DFT results

r²SCAN predicts that a V_O+2H defect near the interface of Al2O3 on In0.5Ga0.5As(001) with an As-terminated surface (depth 1.0 Å into a-Al2O3 above interface 1, the upper In0.5Ga0.5As(001) face with As termination) (remark: one site in one model; one charge is only metastable; the passivant doesn't stay bonded at the defect; includes a wider rearrangement of the stack; the same calculation in HSE06 missed its lab check) has a Fermi level position above the In0.5Ga0.5As VBM where the stable charge state changes between +2 and 0 of -1.07 eV.
harmonic transition-state theory on RPBE//rev-vdW-DF2 gives the reaction Al(C2H5)3I* + Cu* → Al(C2H5)2I* + Cu(C2H5)* on Al/Cu-terminated θ-CuAl2(101) (remark: a lower path, on which other bonds change too, may exist; only an estimate, as no saddle converged) a log10 k_fwd (s⁻¹ per site, unit coverages) at 200 °C of 5.5, a log10 k_fwd (s⁻¹ per site, unit coverages) at 300 °C of 6.7 and a log10 k_fwd (s⁻¹ per site, unit coverages) at 400 °C of 7.6.
r2SCAN+rVV10 gives a single Rh atom adsorbed on monolayer 1T-SnS2 (remark: this method missed its lab check on metal adatoms) an E_ads (vs. isolated atom, negative = bound) of -4.638 eV.
LAK ΔSCF on r2SCAN geometries predicts that a Zn atom (neighbours O at 1.92, 1.93 and 1.94 Å; H at 1.64 Å; nearest metal In at 2.92 Å; 1.64 Å from the defect) at an O vacancy holding one H (charge +1; as H on metal; the missing O was bonded to 2 In and 1 Zn; nearest metals Zn at 1.8 Å, In at 2.0 Å, In at 2.3 Å, In at 3.2 Å and Zn at 3.5 Å) in amorphous In-Zn oxide (In:Zn = 1:2) (remark: not checked against measurements; a learned potential made the glass; without the cell's charged background, about 0.2 eV higher per unit of positive charge) has a Zn 2p core-level shift (CLS) from the mean Zn binding energy in the pristine film of 0.23 eV.